Calculated properties

## In2MoO6 (I-42m)
DFT-PBEsol results
remark: without LO-TO splitting
top zone-centre optical mode: 946 cm-1